Simulation summary

Formula & Symmetry & Case & Method & Remark & Result \\
\hline
silicon(IV) oxide & P1, triclinic & neutral oxygen vacancy (V_O) (site 3 of 8), 24-atom cell & DFT (PBEsol) & - & average outward relaxation of the first-neighbor shell around the defect -0.237 angstrom; maximum host-atom displacement 0.367 angstrom \\
AsGeNZn & P3m1, trigonal & neutral arsenic-on-germanium antisite (As_Ge), 36-atom cell & DFT (PBE) & - & average outward relaxation of the first-neighbor shell around the defect 0.085 angstrom; maximum host-atom displacement 0.085 angstrom \\
H4Pb2CuO4Cl2 & P4mm & neutral Pb vacancy, 26-atom cell & DFT (PBEsol) & - & average outward relaxation of the first-neighbor shell around the defect 0.111 angstrom; maximum host-atom displacement 0.264 angstrom \\
Ga3PtY & I-4m2, tetragonal & neutral yttrium-on-platinum antisite (Y_Pt), 25-atom cell & r2SCAN meta-GGA & - & average outward relaxation of the first-neighbor shell around the defect 0.195 angstrom; maximum host-atom displacement 0.200 angstrom \\
As3Ga6P2Sb & P3m1, trigonal & neutral phosphorus-on-gallium antisite (P_Ga) (site 5 of 6), 36-atom cell & DFT (PBEsol) & - & average outward relaxation of the first-neighbor shell around the defect 0.005 angstrom; maximum host-atom displacement 0.161 angstrom \\
ordered Ti2Ga0.5Al0.5C & P-6m2, hexagonal & neutral gallium vacancy (V_Ga), 32-atom cell & DFT (PBEsol) & - & average outward relaxation of the first-neighbor shell around the defect 0.003 angstrom; maximum host-atom displacement 0.032 angstrom \\
gamma-Ir2Zn11 & - & neutral iridium vacancy (V_Ir), 26-atom cell & DFT (PBEsol) & - & average outward relaxation of the first-neighbor shell around the defect -0.060 angstrom; maximum host-atom displacement 0.163 angstrom \\
ordered Sr0.5Ca0.5TiO3 & I-42m, tetragonal & neutral calcium vacancy (V_Ca), 40-atom cell & DFT (PBEsol) & - & average outward relaxation of the first-neighbor shell around the defect 0.181 angstrom; maximum host-atom displacement 0.233 angstrom \\
N6Nb5Ta & Pmm2, orthorhombic & neutral nitrogen vacancy (V_N) (site 3 of 4), 24-atom cell & DFT (PBE) & - & average outward relaxation of the first-neighbor shell around the defect 0.017 angstrom; maximum host-atom displacement 0.017 angstrom \\
I2KTl & P4/mmm, tetragonal & neutral potassium-on-thallium antisite (K_Tl), 32-atom cell & DFT (PBE) & - & average outward relaxation of the first-neighbor shell around the defect 0.015 angstrom; maximum host-atom displacement 0.033 angstrom \\
2H-tantalum disulphide & P63/mmc, hexagonal & neutral sulfur vacancy (V_S), 24-atom cell & PBE+D3(BJ) & - & average outward relaxation of the first-neighbor shell around the defect 0.177 angstrom; maximum host-atom displacement 0.411 angstrom \\
ordered Ga0.5Al1.5O3 & Cm, monoclinic & neutral oxygen vacancy (V_O) (site 2 of 6), 30-atom cell & DFT (PBE) & - & average outward relaxation of the first-neighbor shell around the defect -0.148 angstrom; maximum host-atom displacement 0.497 angstrom \\
InN6Sc5 & Cmmm, orthorhombic & neutral nitrogen vacancy (V_N) (site 1 of 4), 24-atom cell & DFT (PBEsol) & - & average outward relaxation of the first-neighbor shell around the defect 0.020 angstrom; maximum host-atom displacement 0.174 angstrom \\
AlB4Ta & Pmmm, orthorhombic & neutral aluminum-on-boron antisite (Al_B) (site 1 of 2), 24-atom cell & DFT (PBE) & - & average outward relaxation of the first-neighbor shell around the defect 0.191 angstrom; maximum host-atom displacement 0.239 angstrom \\
HfZrC2 & P4/mmm & neutral Zr vacancy, 32-atom cell & DFT (PBE) & - & average outward relaxation of the first-neighbor shell around the defect 0.090 angstrom; maximum host-atom displacement 0.093 angstrom \\
AlGa2In3N6 & P3m1, trigonal & neutral nitrogen vacancy (V_N) (next to 4 In), 36-atom cell & DFT (PBEsol) & - & average outward relaxation of the first-neighbor shell around the defect -0.101 angstrom; maximum host-atom displacement 0.158 angstrom \\
lithium aluminide & R-3m, rhombohedral & neutral lithium-on-aluminum antisite (Li_Al), under +2% of biaxial strain in the (111) plane, 32-atom cell & DFT (PBEsol) & - & average outward relaxation of the first-neighbor shell around the defect -0.048 angstrom; maximum host-atom displacement 0.080 angstrom \\
Si5GeN8 & Pm & neutral N vacancy (site 2 of 8), 28-atom cell & DFT (PBEsol) & - & average outward relaxation of the first-neighbor shell around the defect -0.089 angstrom; maximum host-atom displacement 0.218 angstrom \\
Cu5Pt & Cmmm, orthorhombic & neutral platinum-on-copper antisite (Pt_Cu) (site 3 of 3), 36-atom cell & r2SCAN meta-GGA & - & average outward relaxation of the first-neighbor shell around the defect 0.040 angstrom; maximum host-atom displacement 0.077 angstrom \\
ordered Sn0.75Ge0.25O2 & Cmmm, orthorhombic & neutral tin vacancy (V_Sn) (site 1 of 2), 24-atom cell & DFT (PBE) & - & average outward relaxation of the first-neighbor shell around the defect 0.077 angstrom; maximum host-atom displacement 0.118 angstrom \\
spinel CoO4V2 & - & neutral oxygen vacancy (Vac_O), 28-atom cell & DFT (PBEsol) & doubtful & average outward relaxation of the first-neighbor shell around the defect -0.284 angstrom; maximum host-atom displacement 0.766 angstrom \\
ordered Hg0.5Zn0.5S0.5Te0.5 & R3m, rhombohedral & neutral mercury-on-sulfur antisite (Hg_S), 28-atom cell & DFT (PBE) & doubtful: the result may have an error that comes from the set-up or the analysis & average outward relaxation of the first-neighbor shell around the defect 0.496 angstrom \\
Hf2ZrW3N6 & P-6 & neutral Hf vacancy (site 2 of 2), 36-atom cell & DFT (PBEsol) & - & average outward relaxation of the first-neighbor shell around the defect 0.108 angstrom; maximum host-atom displacement 0.125 angstrom \\
GaAlPSb & R3m & neutral Ga vacancy, under -2.25% of biaxial strain in the (0001) plane (on the ordered crystal's own axes), 28-atom cell & DFT (PBEsol) & - & average outward relaxation of the first-neighbor shell around the defect -0.258 angstrom; maximum host-atom displacement 0.732 angstrom \\